DFT results

clean Ru(0001), C atom (bonded to 3 H and C; C-C 1.53 Å) of intact adsorbed AlEt3, coverage 0.99 per nm² / r2SCAN ΔSCF on r2SCAN+rVV10 geometries (remark: not checked against measurements; partly dissociated, with a bond stretched by over 18%) / core-level C 1s binding-energy shift (relative to C bonded to 3 H and C in gaseous AlEt3, after adding the adsorbate-free surface's work function): -0.90 eV / initial-state part of the C 1s shift (relative to C bonded to 3 H and C in gaseous AlEt3, after adding the adsorbate-free surface's work function): 0.89 eV / final-state (screening) part of the C 1s shift (relative to C bonded to 3 H and C in gaseous AlEt3, after adding the adsorbate-free surface's work function): -1.79 eV
hydroxylated monoclinic HfO2(-111), with 2.3 terminal OH and 2.3 bridging OH per nm², C atom (in C2H6HfO2; bonded to 3 H and O; C-O 1.40 Å) of the adsorbed product of the step O-H* + O-Hf(OMe)3* → (O)2Hf(OMe)2* + MeOH (earlier: Hf(OMe)4 monomer binds at O-H and loses OMe as MeOH), coverage 0.76 per nm² / HSE06 ΔSCF on r2SCAN+rVV10 geometries (remark: not checked against measurements; the product may have lower forms) / C 1s XPS chemical shift from C bound to 3 H and one O in gas-phase hafnium(IV) methoxide: -0.16 eV